r2SCAN+rVV10 run on Sr-doped m-ZrO2 (P21/c), 3.12 cat% Sr, with 1.56% compensating O vacancies, εxx = εyy = 0% referred to the polar phase's (001) plane, this phase's own lowest-energy orientation, one SQS realization, Zr31SrO63 finished: Sr effective coordination number = 5.7, mean bond length at Sr sites = 2.400 angstrom, Zr effective coordination number = 6.6, mean bond length at Zr sites = 2.138 angstrom, O effective coordination number = 3.4, mean bond length at O sites = 2.140 angstrom
r2SCAN+rVV10 run on monoclinic (P21/c) HfO2 with Sr on 3.12% of the cation sites and compensating vacancies on 1.56% of the O sites, clamped to the polar phase's (111) plane at -1% biaxial strain, in its own lowest orientation, one quasi-random Hf31SrO63 cell (remark: the monoclinic phase is strongly distorted) finished: Sr effective coordination number = 5.8, mean bond length at Sr sites = 2.398 angstrom, Hf effective coordination number = 6.2, mean bond length at Hf sites = 2.109 angstrom, O effective coordination number = 3.2, mean bond length at O sites = 2.115 angstrom